Simulation summary

## NbTaAl6 (P4/mmm)
MS2 results
calculated band gap E_g: 0.00 eV

## ordered Cd0.5Hg0.25Zn0.25Te (P-4m2)
GGA-PBEsol results
calculated band gap E_g: 0.30 eV

## LaIn2NC2 (P-3m1)
r2SCAN meta-GGA results
calculated band gap E_g: 0.00 eV

## CsK2Br3 (I4/mmm)
HSE06 hybrid DFT results
calculated band gap E_g: 5.41 eV